First-principles data

At the DFT-r2SCAN level, GdWN3 (Pna21) shows a net magnetic moment of 0.00 μB/atom.

At the DFT-r2SCAN level, Sr2YTaO6 (P21/c) shows a net magnetic moment of 0.00 μB/atom.

According to r2SCANh, Cd27Be6Ga2S35 (P1) has a net magnetic moment of 0.00 μB/atom.

According to r2SCAN0, MgBeAl2Si2N6 (P1) has a net magnetic moment of 0.00 μB/atom.

At the DFT-r2SCAN level, BeAl7Ta16O48 (Amm2) shows a net magnetic moment of 0.01 μB/atom.

At the DFT-r2SCAN level, CaAs2O6 (C2/c) shows a net magnetic moment of 0.00 μB/atom.

According to r2SCAN+rVV10, CsSnGeSiP3 (C2/m) has a net magnetic moment of 0.00 μB/atom.

At the DFT-HSE06 level, NiMnO3 (Ibca) shows a net magnetic moment of 0.20 μB/atom. Experiment gives NiMnO3 (R-3) a saturation moment per atom of 0.152 μB (0 K).

According to r2SCAN+U, NiV2O6 (Pmma) (remark: the magnetic order is undecided) has a net magnetic moment of 0.22 μB/atom.

At the r2SCAN+rVV10 level, Ca5Cu2Ga2As4S2 (P63mc) shows a net magnetic moment of 0.00 μB/atom.

At the DFT-r2SCAN level, CsNO2 (P3121) shows a net magnetic moment of 0.00 μB/atom.

At the DFT-r2SCAN level, Er2NiRuSn2SiTe (P4/nmm) (remark: 4f moments left out) shows a net magnetic moment of 0.00 μB/atom.